Calculated properties

With PBEsol, we obtain for substitutional Nb on the Al site (NbAl) in A15 AlMo3 (1 out of 8) an average DOS within approximately ±0.4 eV of the Fermi level of 0.491 states/eV per atom. With r²SCAN+D3(BJ), we obtain for substitutional Sb on the S site (SbS) in MoSSe3W in Pmm2 (1 out of 8) a lattice parameter a of 3.286 Å, a b of 12.86 Å, a c lattice constant of 5.683 Å, a doped-site bond distance d_avg, averaged over the 3 nearest neighbours of 2.737 Å and a volumetric strain based on volume per atom of 0.668 %. Calculations on a neutral Zr vacancy (site 3 of 3) in Zr3Ta5C8 in Cm (48-atom cell) with HSE06 yield an average DOS within approximately ±0.4 eV of the Fermi level of 0.212 states/eV per atom. Calculations on HgMg2S3 in Fdd2 with HSE06 yield a theoretical lowest direct band-gap energy E_dir of 2.754 eV. With HSE06, we obtain for substitutional Hf on the Co site (HfCo) in delafossite CoO2Pd in R-3m (1 out of 7) an average DOS within approximately ±0.4 eV of the Fermi level of 0.148 states/eV per atom. Calculations on Al2Ga2NP3 in R3m with mBEEF yield a m_h* (harmonic average over directions) of 0.305 m_0. Calculations on substitutional Sn on the W site (SnW) in BaO12W4 in Im-3m (1 out of 8) with r²SCAN yield a lattice parameter a of 7.760 Å, a doped-site bond distance d_avg, averaged over the 6 nearest neighbours of 2.030 Å and a volumetric strain based on volume per atom of 1.451 %. With r²SCAN, we obtain for the (010) surface plane of O2PdRb2 in Immm (thickness t = 6.1 Å) an electron affinity χ of 0.54 eV. With r²SCAN, we obtain for AgBa2Pd3Zn4 in C222 an average volume per atom of 21.5 Å3/atom. Calculations on a neutral Pt vacancy (VPt) in Au7Pt in Fm-3m (32-atom simulation cell) with r²SCAN yield a mean outward NN displacement Δr around the defect of -0.037 Å and a maximum host-atom displacement of 0.037 Å. Calculations on substitutional Sb on the Se site (SbSe) (site 1 of 2) in BaLi2SSe3Si in Cm (1 out of 12) with PBEsol yield a net magnetic moment of the simulation cell (spin only) of 1 Bohr magnetons and a maximum spin magnetic moment on a single atom of 0.243 Bohr magnetons. With r²SCAN, we obtain for Ag2CdGeSe3Te in Cm a heat of formation of -0.32 eV atom⁻¹. With MGGAC, we obtain for Zr2Ta3C5 in R-3m an average DOS within approximately ±0.4 eV of the Fermi level of 0.257 states/eV per atom. Calculations on a nanosheet of HfS4Ti in C2/m (4L) with rVV10 (remark: doubtful: the cells may differ in a second way, such as a distortion that only some of them made, so their differences needn't come from the stated change) yield an E_vac − E_VBM of 6.27 eV. With SevenNet-0 (machine-learned potential), we obtain for the (110) surface plane of MoPd8 in I4/mmm (thickness t = 11.6 Å) a surface energy σ of 1.16 J m-2. Calculations on BaWN3 in C2/m with PET-OMat-S (machine-learned potential) yield an average volume per atom of 17.3 Å3/atom. Calculations on Pb4SeTe3 in Cmmm with r²SCAN yield a shear modulus (VRH average) of 26.76 GPa, an E_VRH of 66.77 GPa, a Poisson's ratio ν_H in the Hill approximation of 0.247, a longitudinal sound velocity v_l (polycrystalline) of 3.159 km s⁻¹, an isotropic aggregate V_S of 1.830 km s⁻¹ and a Debye characteristic temperature from elastic data of 187.5 K. Calculations on As4GeHgMgPb in C2 with r²SCAN0 (remark: doubtful: it includes the strain energy of another functional's geometry) yield a formation energy referenced to the I-4 phases of MgHgPb2As4 and MgHgGe2As4 of 10.08 meV atom⁻¹. Calculations on a neutral F vacancy (VF) (site 1 of 3) in F7FrY2 in Cmmm (30-atom simulation cell) with HSE06 yield a mean outward NN displacement Δr around the defect of 0.080 Å and a maximum host-atom displacement of 0.080 Å. With PET-MAD-S 1.6 (machine-learned potential), we obtain for Cu3Fr3Sb2 in R-3m a bulk elastic modulus of 24 GPa. With HISS+SOC, we obtain for the (100) surface of CaPt2Ga2 in P4/nmm (8.2 Å film) a work function φ of 3.83 eV. Calculations on the (100) surface plane of AgAlZr in I4mm (thickness t = 10.6 Å) with EAM (force field) yield a surface energy σ of 1.26 J m-2. Calculations on the (100) surface plane of Rh2ScSi2 in I4/mmm (thickness t = 3.9 Å) with LDA yield a surface energy σ of 2.33 J m-2. Calculations on a neutral Se vacancy (VSe) (next to 3 Cr and 1 Cu) in Cr3Cu2SbSe8 in R-3m (28-atom simulation cell) with PBEsol yield an average DOS within approximately ±0.4 eV of the Fermi level of 0.260 states/eV per atom, a spin polarization around the Fermi energy of 44.51 %, a net magnetic moment of the simulation cell (spin only) of 16.68 Bohr magnetons and a maximum spin magnetic moment on a single atom of 2.869 Bohr magnetons. Calculations on Y substituting for Nb (site 1 of 2) in HfNb2Si2C5 in Cm (1 in 6) with r²SCAN yield an average DOS within approximately ±0.4 eV of the Fermi level of 0.315 states/eV per atom. Calculations on substitutional S on the O site (SO) (site 2 of 6) in B3Ca4LaO10 in Cm (doped with 5% sulfur) with PBE0+SOC yield a theoretical largest gap near E_F of 6.442 eV and a theoretical ε(lowest unoccupied) − ε(highest occupied) of 6.442 eV. Calculations on AgPtSc in P2_1/m with PBEsol yield an average volume per atom of 17.5 Å3/atom. Experimentally, undoped CdP2Si (chalcopyrite, I-42d) has a band gap of 2.2 eV (298 K). With PBEsol, we obtain for substitutional Cu on the Cd site (CuCd) in CdP2Si in I-42d (1 out of 8) a theoretical largest gap near E_F of 1.071 eV and a theoretical ε(lowest unoccupied) − ε(highest occupied) of 0.000 eV. With r²SCAN+SOC, we obtain for substitutional As on the Sb site (AsSb) (next to 4 Ga and 2 Sb) in Ga3In2Sb5 in F222 (1 out of 15) an average DOS within approximately ±0.4 eV of the Fermi level of 0.384 states/eV per atom. Calculations on substitutional Ba on the K site (BaK) (12-fold site) in K8Na3Tl13 in R-3m (1 out of 8) with rMS-RPBEl yield an average DOS within approximately ±0.4 eV of the Fermi level of 0.275 states/eV per atom. Calculations on neutral antisite Te on the S sublattice (TeS) (site 5 of 5) in Mo4S5Te3 in Pm (vs. pure elements, 24 atoms/cell) with r²SCAN+D3(BJ)-ATM yield a defect formation energy of 1.03 eV. With AM05, we obtain for a neutral In vacancy (VIn) in GaInP2 in R-3m (32-atom simulation cell) a theoretical ε(lowest unoccupied) − ε(highest occupied) of 0.000 eV.